crystal; system; theory; result
antipolar orthorhombic Pbca HfO₂ with a lutetium cation fraction of 6.25% and a compensating oxygen-vacancy concentration of 1.56% of O sites; clamped to the polar phase's (111) plane at +2% biaxial strain, in its own lowest orientation, one quasi-random Hf30Lu2O63 cell; r2SCAN+rVV10; "mean Bader charge of Lu 2.21 e; mean Bader charge of Hf 2.73 e; mean Bader charge of O -1.37 e"
lutetium-doped ZrO₂ in the polar Pca2_1 phase, Lu on 6.25% of cation sites with compensating V_O on 1.56% of O sites; clamped to the polar phase's (111) plane at +2% biaxial strain, in its own lowest orientation, one quasi-random Zr30Lu2O63 cell; r2SCAN+rVV10; "mean Bader charge of Lu 2.21 e; mean Bader charge of Zr 2.69 e; mean Bader charge of O -1.35 e"